{"formula": "β-Si₃N₄(0001) slab with coverages of 6.0 nm⁻² for Si-H and 6.0 nm⁻² for NH", "case": "(cyclopentadienyl)tris(dimethylamido)hafnium adsorbed, 1.50 nm² supercell, gas pressure 10 Pa", "xc": "transition-state theory on r2SCAN+rVV10", "remark": "not checked against measurements", "log10 θ_mol,eq (fractional, non-reactive) at 250 °C": -8.2}
{"formula": "amorphous HfO2 with 6.7 OH per nm²", "case": "reaction O-H* + Hf(NMe2)4 → O-Hf(NMe2)3* + HNMe2 (Hf(NMe2)4 = tetrakis(dimethylamido)hafnium) at a full inhibitor layer of dichlorodimethylsilane (bound by SiMe2Cl2 + H* → SiC2H6Cl* + HCl; 3.3 per nm²), 1.19 nm² cell", "xc": "ωB97M-V//r2SCAN+rVV10", "remark": "not checked against measurements; one patch of a glass that a learned potential made", "ETS relative to the separated reactants [eV]": 1.91, "activation barrier from the adsorbed state [eV]": 2.83, "ΔE‡ shift of the TS level by the inhibitor (inhibited − uninhibited, best site on each) [eV]": 4.04}
{"formula": "molybdenum (110) surface with an ordered (2×1) oxygen adlayer in three-fold hollows at half-monolayer coverage", "case": "bis(ethylcyclopentadienyl)ruthenium adsorbed on a full inhibitor layer of (dimethylamino)trimethylsilane (bound by SiMe3(NMe2) → SiC3H9* + C2H6N*; 1.1 per nm²), less one molecule per cell,, 1.82 nm² supercell, gas pressure 10 Pa", "xc": "transition-state theory on optB88-vdW//r2SCAN+rVV10", "remark": "not checked against measurements; with estimated vibrations", "log10 θ_mol,eq (fractional, non-reactive) at 250 °C": -2.8}
{"formula": "dimerized (100) face of Si₀.₅Ge₀.₅ (2×1 reconstruction, every dimer atom singly H-terminated)", "case": "reaction Ge-H* + PH2(tBu) → Ge-PH2* + isobutane (PH2(tBu) = (tert-butyl)phosphine), 1.22 nm² supercell", "xc": "ωB97M-V//r2SCAN+rVV10", "remark": "not checked against measurements; one random arrangement of the alloy", "ΔE_rxn (separated reactants → adsorbed products) [eV]": -1.00, "overall energy change of reaction from isolated reactants to isolated products [eV]": -0.77, "energy required to desorb the gaseous product [eV]": 0.24}